NiAl (CsCl prototype), Σ3 (112)[1-10] symmetric tilt GB, C interstitial, best interstitial site found, one segregated atom per 0.80 nm² of boundary plane
functional: r2SCAN
remark: not checked against measurements
energy change on segregation from an interstitial site in bulk NiAl (negative if energetically favourable): -1.19 eV